GFN1-xTB (tight binding) gives Ga3PAs2 (space group Cm) (+2.4% uniaxial strain along [001], other dimensions held) a total energy per atom referenced to zero strain of 4.107 meV atom⁻¹ and an applied uniaxial stress (σ > 0 for tension) of 2.304 GPa.